We ran optB86b-vdW on Ba2Ga (C2/m) and found that its mass per unit volume is 4.35 g/cc, its energy relative to competing phases is 57 meV per atom and its density of states at the Fermi energy is 1.35 per eV per atom.